LDA run on AgAuCuGa2 (Fmm2) (remark: doubtful: it includes the strain energy of another functional's geometry) finished: E_mix (ref. Ag2CuGa2 and Au2CuGa2, both I4mm) = -21.41 meV atom⁻¹